r2SCAN gives MoWN<sub>4</sub> (#25) a static permittivity of 14.1. r2SCAN gives Ba<sub>6</sub>ZrSe<sub>2</sub>S<sub>6</sub> (#225) a highest zone-centre vibration of the computed cell of 281.8 cm⁻¹ and an energy of mixing from Ba6ZrS8 and Ba6ZrSe8 in the Fm-3m structure of 15.05 meV/atom.